r²SCAN gives K2LiTlCl6 (space group Fm-3m) a crystallographic density Dx of 3.13 g cm⁻³, an energy above the convex hull of competing phases of 33 meV per atom and a cohesive energy of 2.98 eV per atom.